Simulation summary

DFT (PBEsol) gives SnCo2Sc (Fm-3m, #225) (10 GPa) a net spin moment of 0.3 μB per atom. In experiments on SnCo2Sc (Fm-3m) at ambient pressure, the saturation moment per atom is 0.255 μB (at 4.2 or 5 K).
DD-r2SCANH predicts that ordered Zn0.5Cd0.5AlBr4 (P1, #1) has a calculated direct band gap of 5.038 eV.
HSE06 hybrid DFT predicts that ordered TiTa0.5Nb0.5Cu4 (C2/m, #12) ((010) in-plane biaxial strain of +1%) has an electronic density of states near the Fermi level (within about 0.4 eV) of 0.329 states/eV per atom, a strain energy of 2.745 meV/atom and a ⟨σ∥⟩ (tension positive) of 3.224 GPa.
DFT (PBEsol) gives SnCdK2S4 (I-42m, #121) (6 GPa) a wavenumber of the lowest-lying optical phonon at the Brillouin zone centre (negative if imaginary) of 70.55 cm-1, an average ε∞ of 5.947, a static refractive index n(0) averaged over directions of 2.439 and a birefringence Δn (ne − no) of 0.318.
r2SCAN meta-GGA predicts that BiCdSrK2Sb (I2_12_12_1, #24) has a G_Hill of 10.82 GPa, an aggregate Young's modulus Y (VRH) of 27.54 GPa, an isotropic Poisson ratio (VRH) of 0.272, a longitudinal sound speed in the polycrystalline material of 2.788 km/s and a transverse elastic wave velocity in the polycrystal of 1.560 km/s.
SevenNet-0 (machine-learned potential) predicts that AuCuPdTi (I-4m2, #119) has a G_Hill of 27.94 GPa, an aggregate Young's modulus Y (VRH) of 79.50 GPa, a second-order elastic constant C11 of 198.1 GPa, a second-order elastic constant C12 of 173.2 GPa, a second-order elastic constant C13 of 150.1 GPa and a second-order elastic constant C33 of 206.2 GPa.
evGW@r2SCAN predicts that ordered AuBr0.5I0.5 (P4_2cm, #101) has a calculated direct band gap of 3.027 eV.
DFT (PBEsol) gives HfTaNbC3 (I4mm) a second-order elastic constant C33 of 678.9 GPa, a second-order elastic constant C44 of 185.0 GPa, a ħω_p (directional average) of 6.439 eV, a basal-plane Drude plasma energy ħω_p of 6.303 eV, an unscreened plasma frequency along c of 6.702 eV and a ρ × λ (directional average) of 9.239 10⁻¹⁶ Ω m².